Computed values

According to GGA-PBEsol, ordered Si0.75Ge0.25O2 in #47 (+1.5% [100] uniaxial strain) has an average volume per atom of 8.3 Å³ per atom.
According to GGA-PBE, MgFeO2 in #166 (+0.8% (0001) biaxial strain) has a total magnetic moment per atom of 1.00 μB per atom.
At the GGA-PBEsol level, SrSbBr in #43 shows an average volume per atom of 33.5 Å³ per atom.
At the PET-OMAD-S (machine-learned potential) level, CsGaS2-mC16 in C2/c (+2.4% biaxial strain in the (001) plane, other dimensions held) shows a total energy per atom referenced to zero strain of 2.913 meV/atom and an average in-plane stress (σxx + σyy)/2 (tensile > 0) of 0.595 GPa.
At the PET-OMat-S (machine-learned potential) level, PbSi2C3 in P63mc shows a shear modulus (VRH average) of 107.9 GPa, a VRH Young's modulus of 261.4 GPa, an elastic modulus C11 of 302.6 GPa, an elastic modulus C12 of 76.34 GPa, an elastic modulus C13 of 55.71 GPa and an elastic modulus C33 of 381.6 GPa.
According to r2SCAN+D4, BaSrF2Cl2 in #74 (+0.5% [010] uniaxial strain) has a hole effective mass (harmonic mean over directions) of 1.556 mₑ.
According to r²SCAN, Al2NP in #156 has a softest optical mode frequency at q = 0 (negative if unstable) of 158.1 cm⁻¹.
At the r²SCAN level, AuCuSn8 in #21 (-2.4% (100) biaxial strain) shows a D(E) averaged from about 0.2 eV below to about 0.2 eV above EF of 0.388 states/eV per atom.
At the GGA-PBE level, rocksalt RbF shows a calculated bandgap energy of 5.52 eV. When it is measured, the band gap is 10.3 eV (rock salt, mostly low-temperature values).
According to MACE-MPA-0 (machine-learned potential), HfZrNiP in #6 has a bulk modulus B of 151 GPa.
At the PET-OMat-S (machine-learned potential) level, ordered In0.5Ga0.5Sb in #21 shows a heat of formation of 0.02 eV atom⁻¹.
According to mBJ, GeSi2 in #8 (external pressure of 6 GPa) (remark: doubtful) has a conduction-band effective mass of 0.30 mₑ.
At the PET-MAD-S 1.6 (machine-learned potential) level, Ba2TiSnO6 in P4/mmm (-3% biaxial strain in the (110) plane) shows an average volume per atom of 12.9 Å³ per atom.
At the PET-OMat-S+D3(BJ) (machine-learned potential) level, SnMoS4 in #187 (+2% (0001) biaxial strain) shows an average volume per atom of 20.2 Å³ per atom.
At the r²SCAN level, MnCo6Pt in #123 (+1.5% (100) biaxial strain) shows a total magnetic moment per atom of 1.86 μB per atom.
According to revPBE, Ca2CoAg in P4/mmm (-1% biaxial strain in the (001) plane) has an average volume per atom of 23.3 Å³ per atom.
According to GGA-PBEsol, alpha-GeTe in #160 (ε_biax = +1.6% in the (11-20) plane, all other strains zero) has a mean nearest-neighbour distance of 2.834 Å, a shortest Ge–neighbor distance in the first coordination shell of 2.834 Å and a maximum first-shell Ge–neighbour separation r_max of 3.210 Å.
According to GGA-PBE, a sheet of NbWS2Se2 (in-plane strain: +0.75%, biaxial) has a D(E) averaged from about 0.2 eV below to about 0.2 eV above EF of 0.522 states/eV per atom, a total energy per atom referenced to zero strain of 0.900 meV/atom and a mean in-plane 2D stress (positive = tensile) of 0.681 N/m.
At the PET-OMat-S (machine-learned potential) level, VZr2TaSi4 in #25 shows a heat of formation of -0.37 eV atom⁻¹.
At the GGA-PBE level, CuPdSn in I4/mmm shows an average volume per atom of 17.2 Å³ per atom.
According to PBE+D3(BJ), W2MoReS8 in #6 has a volumetric mass density of 7.097 g/cm^3, a mean nearest-neighbour distance of 2.404 Å, a cell length a of 5.665 Å, a b-axis lattice constant of 3.176 Å, a cell length c of 11.86 Å and a lattice angle β of the conventional cell of 96.44 deg.
According to r²SCAN, ordered Sn0.625Ge0.125Si0.25 in #8 has a volumetric mass density of 5.084 g/cm^3, a mean nearest-neighbour distance of 2.638 Å, a cell length a of 14.50 Å, a b-axis lattice constant of 4.366 Å, a cell length c of 7.570 Å and a lattice angle β of the conventional cell of 99.99 deg.
At the rigid-ion Morse (force field) level, Li8GeO6 in R-3 (remark: without LO-TO splitting) shows a highest-frequency Γ mode without LO–TO splitting of 795 cm⁻¹.
According to SevenNet-l3i5 (machine-learned potential), SrB6 in #221 has a softest optical mode frequency at q = 0 (negative if unstable) of 172.7 cm⁻¹.